DFT results

We ran DFT-LDA on Al8NAs4Sb3 [P3m1, #156] (1.5 GPa) and found that its D(E) averaged from about 0.4 eV below to about 0.4 eV above EF is 0.086 states/eV per atom.